Calculated properties

## Mo$_3$Al (space group Pm$\bar{3}$n), hop of a host Al atom into an adjacent Al vacancy, 4.28 Å jump with fractional vector 0.5, 0.5, 0.5
r²SCAN results
remark: not checked against measurements
saddle-point energy relative to the initial state: 7.89 eV

## Ti_W point defect in suspended monolayer 2H-WSe$_2$
rev-vdW-DF2 results
remark: a lower bound, as the guest's own compounds aren't counted; not checked against measurements
uncharged-defect formation energy (W-rich, μ_Ti from bulk hcp Ti): -0.66 eV
uncharged-defect formation energy (Se-rich, μ_Ti from bulk hcp Ti): -2.14 eV

## Al(CH$_3$)$_3$I on the mixed aluminum/scandium-terminated Al$_3$Sc (111) surface
optB88-vdW//rev-vdW-DF2 results
remark: the same calculation in rev-vdW-DF2 missed its lab check; an adsorbate has partly split
ΔE$_{form}$ (ref. Al(s), CH$_4$(g), HI(g), H$_2$(g)): -0.94 eV

## polar o-ZrO$_2$ with 3.12% of the cations replaced by Mg and 1.56% of the O sites left vacant as compensation, (001) film at +2% biaxial strain, one quasi-random Zr31MgO63 cell, uniform polarization reversal through the tetragonal structure
HSE06 on r2SCAN+rVV10 geometries results
remark: not checked against measurements; the band's highest image may be no saddle; the tetragonal structure is no minimum here, so the path may pass by others
polarization switching barrier: 34.5 meV per formula unit

## zinc-blende GaAs (space group F-43m), Mn on Ga's site
HSE results
shortest Mn–As separation, defect charge 0: 2.48 Å
manganese displacement from the lattice site in the 0 charge state: 0.05 Å
shortest Mn–As separation, defect charge -1: 2.48 Å
manganese displacement from the lattice site in the -1 charge state: 0.05 Å

## gas-phase reaction between SnCl$_4$ and SiH$_2$ yielding the insertion product Sn(SiH$_2$Cl)Cl$_3$
PBE0-D3(BJ)//ωB97X-D3(BJ) results
enthalpy of reaction at 298 K: -293.3 kJ mol⁻¹

## β-Si$_3$N$_4$, nearest-neighbor C$_\text{Si}$–Mg$_\text{Si}$ pair, charge -2, atom: Mg with 4 N at 1.94 to 2.02 Å, part of the defect
r²SCAN results
QTAIM atomic charge of Mg in the ground state: 1.63 e

## H$_3$O⁺-assisted cleavage of the Si–N bond of Si(NH$_2$)$_3$-NH$_2$ (a Si3N4 model cluster) by H$_3$PO$_4$ in water, 3 further explicit waters, etchant at 1 mol/L, its parts already together, associative path
ωB97M-V/SMD//B3LYP-D4 results
remark: this method missed its lab check
electronic energy of the pre-reaction complex with respect to the separated reactants: -119.9 kJ mol⁻¹
electronic energy of TS1 (Si–O bond formation) relative to the isolated reactants: -115.9 kJ mol⁻¹
electronic energy of formation of the first intermediate (adduct) from the isolated reactants: -146.5 kJ mol⁻¹
electronic energy of the second intermediate (adduct) relative to the isolated reactants: -136.5 kJ mol⁻¹
ΔE$_{elec}$ of transition state TS2 (4-fold H transfer) vs. separated reactants: -116.9 kJ mol⁻¹
ΔE(IM3, adduct) relative to separated reactants: -227.1 kJ mol⁻¹

## clean Mo(110), reaction [C5H4N]* + Ru(EtCp)2 → EtCp* + [C5H4N]Ru(EtCp)* (Ru(EtCp)2 = bis(ethylcyclopentadienyl)ruthenium) at a full inhibitor layer of pyridine (bound by pyridine → C5H4N* + ½ H2; 4.6 per nm²), less one molecule per cell,, 1.54 nm² cell, gas at 10 Pa
transition-state theory on r2SCAN+rVV10 results
remark: not checked against measurements; from a constrained structure, not a true saddle; the final products' energy is unknown; with estimated vibrations
base-10 logarithm of the per-site net rate in s⁻¹ at 150 °C, assuming no competing reactions: -33.5
base-10 logarithm of the per-site net rate in s⁻¹ at 250 °C, assuming no competing reactions: -27.4
base-10 logarithm of the per-site net rate in s⁻¹ at 350 °C, assuming no competing reactions: -23.2

## the Σ21 (4-21)[11-2] symmetric tilt grain boundary in bcc Ta
GGA-PBEsol results
remark: the same calculation in r2SCAN missed its lab check
GBE (grain boundary energy): 1.502 J m-2

## amorphous In-Ga-Zn oxide (In:Ga:Zn = 5:1:3), O atom (bonded to 4 In; 3.73 Å from the defect) at an O vacancy holding one H (charge +1; as H on metal; the missing O was bonded to 1 Ga and 2 Zn; nearest metals Ga at 1.9 Å, Zn at 2.0 Å, Zn at 2.3 Å, In at 3.0 Å and Ga at 3.4 Å)
r²SCAN results
remark: such values missed their lab check; a learned potential made the glass
nuclear quadrupole coupling constant C_Q of ¹⁷O: -1.55 MHz
EFG asymmetry parameter η: 0.88

## C54 TiSi$_2$ (011) twin boundary with interstitial fluorine, 0.88 solute atoms per nm², with a the shortest axis and c the longest
PBEsol + Landauer transport results
remark: the same calculation in r2SCAN missed its lab check on pure metals' clean boundaries
change in specific resistance relative to the clean grain boundary: 0.284 fΩ m²
specific resistance (resistance × area): 1.06 fΩ m²
1 − T̄ (T̄ = mean electron transmission probability): 39.4 %
Landauer conductance per unit area: 0.3707 ×10¹⁵ S/m²

## Ga-substituted Al$_{0.75}$Sc$_{0.25}$N in the layered hexagonal phase, kept flat, with Ga at 25% cation-site occupancy, stress-free, one quasi-random Al24Sc12Ga12N48 cell
HSE06 on r2SCAN+rVV10 geometries results
remark: not checked against measurements
VBM relative to wurtzite, aligned at the anions: 1.18 eV
CBO with respect to the wurtzite phase (anion-aligned, positive if higher than in wurtzite): -0.23 eV

## isolated Ir adatom on Ir(111) with 0.25 ML of Cu substituted into the surface layer
r2SCAN+rVV10 results
remark: this method missed its lab check on metal adatoms; the added element's arrangement is assumed
adsorption energy relative to the free atom (negative = bound): -6.014 eV

## monoclinic Hf$_{0.5}$Zr$_{0.5}$O$_2$, space group P21/c, doped with scandium (6.25% of cation sites) and containing 1.56% compensating oxygen vacancies, clamped to the polar phase's (111) plane at +2% biaxial strain, in its own lowest orientation, one quasi-random Hf15Zr15Sc2O63 cell
LDA results
remark: not checked against measurements
mean static dielectric constant at fixed strain: 19.3
static relative permittivity perpendicular to the film plane, strain held fixed, long axis inclined about 55° and twofold axis about 55° to the normal, the normal within the obtuse monoclinic angle: 19.6
ε$_∞$ (mean): 5.26
lowest principal static dielectric constant at constant strain: 16.6
intermediate principal value of the clamped static dielectric tensor: 20.2
largest eigenvalue of the static dielectric tensor at fixed strain: 21.2

## thermal ALD of Rh on Rh(111) from Rh(C2H4)2(acac), then AlH3(N(CH3)3), doses: 10 Pa for 2 s then 100 Pa for 10 s, with 5 s purges, acac: acetylacetonate
a mean-field microkinetic model on rev-vdW-DF2 (worse than guessing on published processes) results
remark: this model missed its lab check; the model has no sink for the precursor's carbon, so any that stays limits growth; the cycles deposit an excess of the co-reactant's metal, with solid RhAl favoured; the co-reactant alone keeps depositing its own metal
net Rh growth per cycle at 100 °C: 0.00 atoms/nm²
net Rh growth per cycle at 200 °C: 0.016 atoms/nm²

## SiH$_2$Cl$_2$ on the bare In$_2$O$_3$(111) surface, bixbyite structure, coverage 0.56 per nm², reacted: split into SiH2Cl (on O) and Cl (on In), 1 Si-Cl bond opened
rev-vdW-DF2//r2SCAN+rVV10 results
remark: not checked against measurements; other products may be lower
reactive adsorption energy E$_{ads}$ vs. gas-phase adsorbate (more negative = stronger binding): -2.67 eV

## polar o-phase (Pca21) Hf$_{0.5}$Zr$_{0.5}$O$_2$ (001) film with 6 layers of metal ions and vacuum on both sides, polar axis c, Hf and Zr in alternate planes, 1×2 cell, with 2 × (OH⁻ added on the positive face and H⁺ added on the negative face), doped with 1 Sr for Hf and 1 O vacancy per 53 Å² cell, dopants in the middle layers
LDA on r2SCAN+rVV10 geometries results
remark: not checked against measurements; the doped film is only metastable
ΔE$_{sol}$ (host + rock-salt SrO → doped host + monoclinic HfO$_2$): -0.033 eV per Sr

## NiAl (space group Pm$\bar{3}$m), Pt$_\text{Ni}$
PBEsol on r2SCAN geometries results
remark: not checked against measurements
heat of solution of platinum (references: bulk Pt and bulk Ni): -0.47 eV

## clean (010) surface of orthorhombic NiSi (Pnma, b < a and b < c), reaction SiMe3(NMe2) → SiMe3* + NMe2* (SiMe3(NMe2) = (dimethylamino)trimethylsilane), 1.13 nm² cell
rev-vdW-DF2//r2SCAN+rVV10 results
remark: r2SCAN+rVV10 missed its lab check on barriers; the slab has a lower form
activation energy from the adsorbed state: 0.94 eV
E$_{TS}$ relative to the separated reactants: -0.34 eV

## 1,3-dimethylimidazol-2-ylidene adsorbed on bare Cu2O(111), coverage 0.81 per nm², intact
RPBE-D3//r2SCAN+rVV10 results
remark: at best metastable, as a reacted form is lower in r2SCAN+rVV10
adsorption energy, defined as E(adsorbate/surface) − E(surface) − E(free adsorbate): -2.73 eV

## B substituting for Si at the B20 CoSi(001)/O-terminated α-quartz SiO$_2$(0001) coincidence interface, one solute atom per 1.54 nm², matched at 8:7 surface cells, rotated by 0°, SiO2 strained by 2.9% and 1.8%
GGA-PBEsol results
remark: the same calculation in r2SCAN missed its lab check; an idealized interface, with no sites tried inside the SiO2; the partner has distorted; the host has moments that may be an artifact; the interface was relaxed in a higher electronic state; the conductor would break within itself first; the fracture surfaces are metastable; the bare oxygen-rich face may have a lower form
effect of solute on work of separation, per solute atom, Rice-Wang (positive = cohesion-enhancing, negative = embrittling), CoSi-side fracture surface carrying the solute: -0.39 eV

## formation of [GeF$_4$(OH)$_2$]²⁻(aq) and H⁺(aq) from [GeF$_4$(OH)(H$_2$O)]⁻(aq)
LC-ωPBE-D3(BJ)/SMD//B3LYP-D4 with no outer waters and a literature proton hydration energy results
remark: the same calculation in ωB97M-V/SMD missed its lab check; the method's mean absolute error on like measurements is 4.1 log units
pKa (25 °C): 8.1

## polar o-Hf$_{0.5}$Zr$_{0.5}$O$_2$ with 3.12% of the cations replaced by Zn and 1.56% of the O sites left vacant as compensation, (001) film at -2% biaxial strain, one quasi-random Zr16Hf15ZnO63 cell, single domain, axis 1 the long one and 3 along the polarization as counted from fluorite
GGA-PBEsol results
remark: not checked against measurements
clamped-film piezoelectric coefficient d$_{33}$,f along the film normal: -1.85 pm/V